[r2SCAN+rVV10] tetragonal Cl5NbORb2 (space group I4mm): EFG Vzz (Rb) = -2.38 ×10²¹ V/m², Rb quadrupolar asymmetry parameter ηQ = 0.83, absolute value of eQV_zz/h at the rubidium nucleus = 7.70 MHz, highest NQR transition frequency for Rb = 4.26 MHz, EFG Vzz (Nb) = -13.8 ×10²¹ V/m², Nb quadrupolar asymmetry parameter ηQ = 0.00
[r2SCAN] tetragonal Ba2Ge3MgZn4 (space group P-4m2): EFG Vzz (Ba) = 5.71 ×10²¹ V/m², Ba quadrupolar asymmetry parameter ηQ = 0.99, absolute value of eQV_zz/h at the barium nucleus = 32.6 MHz, highest NQR transition frequency for Ba = 18.8 MHz, EFG Vzz (Mg) = -1.71 ×10²¹ V/m², Mg quadrupolar asymmetry parameter ηQ = 0.00